Simulation summary

| Formula | Symmetry | Case | Theory | Remark | Result |
|---|---|---|---|---|---|
| YPt2B | P6222 | slab: large | DFT-r2SCAN | −2.45 eV and −2.29 eV on other faces | ΔE_O* (r2SCAN) -2.82 eV |
| VTa$_3$P$_4$ | P6$_3$/mmc | - | DFT-r2SCAN | - | net spin moment 0.00 μB/atom |
| Si$_3$As$_2$O$_9$ | I$\bar{4}$3m | - | DFT-r2SCAN | - | bulk modulus 114 GPa |
| CuYCaBaTeSe$_3$ | Cmc2$_1$ | - | r2SCAN+rVV10 | - | G-modulus 30 GPa; modulus of elasticity 76 GPa |
| BePb$_{26}$S$_{27}$ | Imm2 | - | r2SCAN+rVV10 | - | atomic volume 26.0 Å³/atom |
| Bi3AsO6 | C2/c | - | DFT-r2SCAN | - | calculated density 7.98 g/cm3; cohesive energy 3.96 eV per atom |
| Zr$_5$Sc$_3$Li$_2$N$_9$(10$\bar{3}$) surface | Pm | - | DFT-r2SCAN | - | E$_{surf}$ 1.29 J m⁻² |
| Ac$_2$SbTe | P4/mmm | - | r2SCAN+rVV10 | - | atomic volume 37.9 Å³/atom |
| SbB$_3$N$_3$F$_3$ | P2$_1$ | - | r2SCAN+rVV10 | - | atomic volume 12.4 Å³/atom |
| NpCuCsSe$_2$S | Cmcm | - | DFT-r2SCAN | - | atomic volume 28.3 Å³/atom |
| OsMg$_{17}$S$_{18}$ | P4/mmm | - | r2SCAN+rVV10 | - | calculated density 3.16 g/cm3; E$_{hull}$ (compound itself excluded from the hull) 76 meV/atom; cohesive energy 4.19 eV per atom |
| ReWTi$_2$ | Fm$\bar{3}$m | - | DFT-r2SCAN | - | atomic volume 15.4 Å³/atom |